First-principles data

tetragonal Li2Au4YLa5 (#107) by MACE-MPA-0 (machine-learned potential) (remark: without LO-TO splitting) -> top optical phonon 265 cm⁻¹
monoclinic Cd2HgSTe2 (#5) by PET-OMat-S (machine-learned potential) (remark: without LO-TO splitting) -> top optical phonon 235 cm⁻¹
monoclinic TiNi (#11), +2% uniaxial strain along [100] by PET-OMAD-S (machine-learned potential) (remark: without LO-TO splitting) -> top optical phonon 259 cm⁻¹
monoclinic NbTaAs4 (#8), -3% uniaxial strain along [001] by GAM (remark: without LO-TO splitting) -> top optical phonon 289 cm⁻¹
Sn2Mo2CGe3 (Pmm2) by GGA-PBEsol (remark: without LO-TO splitting) -> top optical phonon 607 cm⁻¹
hexagonal titanium(IV) carbide (#187), on the lattice of TiN by r²SCAN (remark: without LO-TO splitting) -> top optical phonon 363 cm⁻¹
tetragonal CuHfSc2 (#123) by GGA-PBEsol (remark: without LO-TO splitting) -> top optical phonon 196 cm⁻¹
tetragonal AgSr2LiO4 (#123), +1.5% uniaxial strain along [001] by GGA-PBEsol (remark: without LO-TO splitting) -> top optical phonon 585 cm⁻¹
cubic Pt3Mn (#221), on the lattice of MnFe3 by LDA (remark: without LO-TO splitting) -> top optical phonon 433 cm⁻¹
ZnPbSn2P3Sb (P1), -1% biaxial strain in the (100) plane by GGA-PBEsol (remark: without LO-TO splitting) -> top optical phonon 333 cm⁻¹
triclinic Ga2MgS3Se (#1) by GGA-PBEsol (remark: without LO-TO splitting) -> top optical phonon 356 cm⁻¹
orthorhombic strontium tin oxide (#63), +0.8% uniaxial strain along [100] by GGA-PBEsol (remark: without LO-TO splitting) -> top optical phonon 653 cm⁻¹
orthorhombic SnZnAsSb (#24) by PET-OMAD-S (machine-learned potential) (remark: without LO-TO splitting) -> top optical phonon 222 cm⁻¹
rhombohedral SnAg5 (#155) by r²SCAN (remark: without LO-TO splitting) -> top optical phonon 156 cm⁻¹
tetragonal SnPtPd2 (#123) by vdW-DF2 (remark: without LO-TO splitting) -> top optical phonon 150 cm⁻¹
Ta4Mo3 (I4/mmm) by GGA-PBEsol (remark: without LO-TO splitting) -> top optical phonon 242 cm⁻¹
trigonal Ga6N2P3As (#156), +3% biaxial strain in the (0001) plane by MACE-MPA-0 (machine-learned potential) (remark: without LO-TO splitting) -> top optical phonon 513 cm⁻¹
orthorhombic Zn2CdMgS4 (#38) by GGA-PBEsol (remark: without LO-TO splitting) -> top optical phonon 348 cm⁻¹
monoclinic NaRbO6 (#12) by HSE (remark: without LO-TO splitting) -> top optical phonon 1413 cm⁻¹
tetragonal Ga4Ta4Sc3Hf (#107), -1.5% uniaxial strain along [100] by r²SCAN (remark: without LO-TO splitting) -> top optical phonon 247 cm⁻¹
orthorhombic SnCdSTe (#25) by HSE (remark: without LO-TO splitting) -> top optical phonon 241 cm⁻¹
B20 cobalt monogermanide by LDA (remark: without LO-TO splitting) -> top optical phonon 310 cm⁻¹
YZrB4 (P6/mmm) by GGA-PBEsol (remark: without LO-TO splitting) -> top optical phonon 746 cm⁻¹
PtSe2I6 (P-1) by PET-OMat-S+D3(BJ) (machine-learned potential) (remark: without LO-TO splitting) -> top optical phonon 221 cm⁻¹